Computed values

LiNbO3-type ZnTiO3 [R3c] by r²SCAN -> ΔH_f -2.63 eV atom⁻¹ [observed: ZnTiO3 (R-3): formation enthalpy = -309.1 kcal/mol (298 K)]
NaBi5Ta4O18 [Cm] by G0W0 with the Bethe-Salpeter equation (from r2SCAN) -> G0W0-BSE energy of the first direct exciton 4.43 eV, calculated electron–hole binding energy counted in the optical gap E_opt 0.31 eV
Sr7V4Te12O41 [P-1], Sb_Te by the study of a defect (r2SCAN, against HSE06's band edges) -> defect formation energy at mid-gap under the most favorable growth conditions 0.96 eV
Zn3InGaO6 [R3m] by r²SCAN -> volumetric mass density 6.13 g/cm3, energy above the convex hull of competing phases 14 meV atom⁻¹, atomization energy per atom 4.22 eV atom⁻¹
NaAlTe2 [I4/mcm], (110) surface by the study of adsorption in HSE06 (starting from r2SCAN's structures) -> hybrid-DFT (HSE06) adsorption energy for *H 1.31 eV
ZnIn2GeN4 [I-42m] by r2SCANh -> ΔH_f -0.18 eV atom⁻¹
Sc4C3 [I-43d], start: r²SCAN by GW (G₀W₀@r2SCAN) -> calculated band gap 1.04 eV
Li2Ba2Zn15 [R-3m] by r2SCAN+rVV10 -> compression modulus 62 GPa
Mn3Ni12Sb [P4/mmm] by r²SCAN -> ΔH_f -0.17 eV atom⁻¹
(001) orthorhombic perovskite CaZrO3 surface by r2SCAN+rVV10 -> ionisation energy 6.15 eV
MgAuCd2 [I4/mmm] by r²SCAN -> ΔH_f -0.23 eV atom⁻¹
ordered Mg0.5Zn0.5S [Pna2_1], carriers: holes by HSE06 -> hole mass m_h along the lowest-mass direction with the HSE06 hybrid functional 1.44 m₀, HSE06-calculated hole mass m_h along the highest-mass direction 1.71 m₀, assured hole density-of-states effective mass (HSE06) 2.02 m₀, HSE06 hole complexity factor 1.4, assured N_v*K* for holes (HSE06) 1.4, min[E_VB1(k) − E_VB2(k)] for the top two valence bands near the VBM (HSE06) 0.00 eV
AgIn3As2Te2 [P-4m2], O_i by the study of a defect (r2SCAN+rVV10, against HSE06's band edges) -> defect formation energy at mid-gap under the most favorable growth conditions 1.75 eV, midgap interstitial formation energy E_form relative to the elemental phase -0.95 eV
EuGdCuO4 [I4mm] by r2SCAN+U+rVV10 -> net magnetization 0.00 μ_B/atom
Ag2CdGeTe4 [I-4] by r²SCAN -> clamped-ion permittivity ε_∞ computed with the r2SCAN functional 11.75
La4N3 [R-3m] by r2SCAN+rVV10 -> ΔH_f -1.39 eV atom⁻¹
(20-1) ZrTa2Se6 surface [C2/m] by r2SCAN+D4 -> surface energy σ 0.14 J m-2
CuMg2GaSe4 [Pmn2_1] by a fit to the RPA's screening (on r2SCAN's bands) -> inverse range of the dielectric screening 1.18 Å⁻¹
InSbSe3 [Cmc21] by G₀W₀@r2SCAN (with r2SCAN's spin-orbit coupling added) -> calculated spin-orbit-corrected G0W0 minimum direct gap 1.62 eV, calculated G₀W₀+SOC gap difference E_g(direct) − E_g(fundamental) 0.26 eV
YSc4Zr [Amm2] by r²SCAN (remark: the magnetic order is undecided) -> net magnetization 0.00 μ_B/atom
AgCuZnSiTe4 [I-4] by r2SCAN+rVV10 -> volumetric mass density 5.81 g/cm3, energy above the convex hull of competing phases 3 meV atom⁻¹, atomization energy per atom 3.18 eV atom⁻¹
(01-12) GaVF6 surface [R-3] by HSE06, as a correction to r2SCAN+rVV10 -> HSE06 ionization potential 9.35 eV, depth of the HSE06 conduction band edge below the vacuum level at the most stable surface 5.61 eV
α-PbO2-type GeO2 by PBEsol -> ΔH_f -1.71 eV atom⁻¹ [observed: GeO2 (hexagonal, P3121): formation enthalpy = -132.2 kcal/mol (298 K)]
rhombohedral BiFeO3 [R3c] by r2SCAN+U -> volumetric mass density 8.29 g/cm3, energy above the convex hull of competing phases 4 meV atom⁻¹ [observed: density = 8.33 g/cm³ (rhombohedral R3c, powder, X-ray density, XRD Rietveld)]